When Ga4InAsP4 (space group C2) is calculated with DFT (r2SCAN), the mass density is 4.524 g/cm³, the mean NN distance is 2.397 Å and the mean In–neighbor distance (4 nearest neighbors) is 2.521 Å.

When BeAg2SnTe2S2 (space group C2, no. 5) is calculated with hybrid DFT (HSE06), the mass density is 5.382 g/cm³, the mean NN distance is 2.377 Å, the lattice parameter a is 8.606 Å, the cell parameter along the b axis is 11.06 Å, the unit-cell parameter c is 5.886 Å and the conventional unit-cell parameter β is 133.1 °.

When Pt4Sn3GeSe4 (space group P1, no. 1) is calculated with hybrid DFT (HSE06), the mass density is 10.50 g/cm³, the mean NN distance is 2.555 Å, the lattice parameter a is 6.198 Å, the cell parameter along the b axis is 6.225 Å, the unit-cell parameter c is 6.250 Å and the mean Sn–neighbor distance (4 nearest neighbors) is 2.622 Å.

When BaAu2SiS2Se2 (space group P21212, no. 18) is calculated with DFT (r2SCAN), the mass density is 6.179 g/cm³, the mean NN distance is 2.373 Å, the lattice parameter a is 7.979 Å, the cell parameter along the b axis is 8.183 Å, the unit-cell parameter c is 6.433 Å and the mean Si–neighbor distance (4 nearest neighbors) is 2.224 Å.

We ran r²SCAN+rVV10 on Hf2ZrSnSe7S (space group Cm) and found that its mass density is 6.144 g/cm³, its mean NN distance is 2.637 Å, its lattice parameter a is 13.09 Å, its cell parameter along the b axis is 7.542 Å, its unit-cell parameter c is 7.668 Å and its conventional unit-cell parameter β is 124.7 °.

When Tl2InN3O6 (space group C2, no. 5) is calculated with DFT (r2SCAN), the mass density is 5.669 g/cm³, the mean NN distance is 1.646 Å, the lattice parameter a is 9.670 Å, the cell parameter along the b axis is 5.523 Å, the unit-cell parameter c is 7.258 Å and the conventional unit-cell parameter β is 91.03 °.

We ran DFT (PBEsol) on Na3AgAl2B2S8 (space group C2, no. 5) and found that its mass density is 2.803 g/cm³, its mean NN distance is 2.159 Å, its lattice parameter a is 8.493 Å, its cell parameter along the b axis is 8.350 Å, its unit-cell parameter c is 8.502 Å and its conventional unit-cell parameter β is 90.10 °.

When Be3HgS4 (space group P-43m, no. 215) is calculated with hybrid DFT (HSE06), the mass density is 4.372 g/cm³, the mean NN distance is 2.194 Å, the lattice parameter a is 5.132 Å and the mean S–neighbor distance (4 nearest neighbors) is 2.230 Å.